DFT results

rhombohedral Ir$_{3}$Co$_{4}$(11-20) surface in R-3m, slab thickness = 5.2 Å | r²SCAN | total magnetic moment per atom: 1.35 μB/atom
tetragonal Ni$_{4}$ZrTi$_{3}$ in I4/mmm | r²SCAN | total magnetic moment per atom: 0.14 μB/atom
cubic Sr$_{2}$UNiO$_{6}$ in Fm-3m | r²SCAN | total magnetic moment per atom: 0.20 μB/atom
tetragonal Hf$_{3}$Mn$_{2}$Pd(110) surface in P4/mmm, slab thickness = 4.5 Å | r²SCAN | total magnetic moment per atom: 0.73 μB/atom
tetragonal Pt$_{4}$NiCu$_{4}$(001) surface in I4/mmm, slab thickness = 3.7 Å | HSE | total magnetic moment per atom: 0.19 μB/atom
cubic TiVRuSn(110) surface in F-43m, slab thickness = 8.9 Å | r²SCAN | total magnetic moment per atom: 0.75 μB/atom
tetragonal Ni$_{2}$MnGa(100) surface in I4/mmm, slab thickness = 3.7 Å | GGA-PBEsol | total magnetic moment per atom: 1.14 μB/atom
monoclinic CaMnF$_{6}$(100) surface in C2/m, slab thickness = 11.7 Å | optPBE-vdW | total magnetic moment per atom: 0.38 μB/atom
NaCl-type PuAs(110) surface, slab thickness = 12.2 Å | GGA-PBEsol | total magnetic moment per atom: 2.50 μB/atom
YMnFeGe2 in I-4m2, (100) surface, 5.8 Å film | GGA-PBEsol | total magnetic moment per atom: 0.80 μB/atom
cubic CrAsTe in P2$_{1}$3 | HISS | total magnetic moment per atom: 1.00 μB/atom
tetragonal MgMn$_{2}$Rh$_{3}$ in P4/mmm | BEEF-vdW | total magnetic moment per atom: 1.32 μB/atom
VFe$_{2}$Pt$_{2}$, film with its surfaces parallel to the (001) planes, ~8 Å thick ({110} of the parent tetragonal lattice), outermost Pt replaced by Pd | vdW-DF-C09 (remark: doubtful) | total magnetic moment per atom: 0.79 μB/atom
NiPbF6 in R-3 | HISS | total magnetic moment per atom: 0.25 μB/atom
orthorhombic Zr$_{2}$Mn$_{3}$Ge$_{4}$ in Fmmm | LDA | total magnetic moment per atom: 0.53 μB/atom
Fe$_{3}$Ir$_{8}$, film with its surfaces parallel to the (100) planes, ≈8-Å-thick layer, film plane {510} in the underlying cubic frame | r²SCAN | total magnetic moment per atom: 0.99 μB/atom
Fe$_{2}$CoPt$_{3}$, film with its surfaces parallel to the (010) planes, ~11 Å thick ({110} of the parent tetragonal lattice), outermost Fe replaced by Cu | HSE | total magnetic moment per atom: 1.40 μB/atom
orthorhombic Ru$_{3}$Co$_{2}$Cu in Amm2 | r²SCAN | total magnetic moment per atom: 0.68 μB/atom
NbMnRuIr in F-43m, (110) surface, 8.7 Å film | GGA-PBEsol | total magnetic moment per atom: 0.98 μB/atom
tetragonal CoPt$_{4}$Ni(101) surface in P4/mmm, slab thickness = 10.5 Å | HSE | total magnetic moment per atom: 0.77 μB/atom
monoclinic CrSeI in P2$_{1}$/m, nanosheet, 1L | r2SCAN+rVV10 | total magnetic moment per atom: 1.00 μB/atom
tetragonal FeNbGe$_{2}$(100) surface in P4/nmm, slab thickness = 5.4 Å | HSE | total magnetic moment per atom: 0.67 μB/atom
MnFeB3 in Cmcm, (001) surface, 8.8 Å film | r2SCAN+rVV10 | total magnetic moment per atom: 0.83 μB/atom
Fe$_{4}$CoSi, film with its surfaces parallel to the (101) planes, approximately 11 Å thick, indexed in the ordered unit cell, with Mn on the outermost Fe sites | r²SCAN | total magnetic moment per atom: 2.16 μB/atom
orthorhombic Co$_{4}$Pt$_{3}$Ni(010) surface in Immm, slab thickness = 5.6 Å | HSE (remark: doubtful: the cells may be in different spin or electronic states, so their differences needn't come from the stated change) | total magnetic moment per atom: 1.38 μB/atom
Rb2ReBr6 in Fm-3m, (111) surface, 12.1 Å film | LDA (remark: not the ground state) | total magnetic moment per atom: 0.33 μB/atom
KNaPuCl6 in Cm | HSE | total magnetic moment per atom: 0.44 μB/atom
monoclinic TiVSn$_{2}$S$_{8}$ in P2/m | r²SCAN | total magnetic moment per atom: 0.09 μB/atom
tetragonal TmVO$_{4}$ in I4$_{1}$/amd | GAM | total magnetic moment per atom: 0.33 μB/atom
LiNbFeSn in F-43m, (110) surface, 6.5 Å film | r²SCAN | total magnetic moment per atom: 0.17 μB/atom
tetragonal Ni$_{8}$Al(001) surface in I4/mmm, slab thickness = 3.5 Å | GGA-PBEsol | total magnetic moment per atom: 0.46 μB/atom
SmNi2Ge2 in I4/mmm, #139, (100) face, d_slab = 4.1 Å | GGA-PBEsol | total magnetic moment per atom: 1.16 μB/atom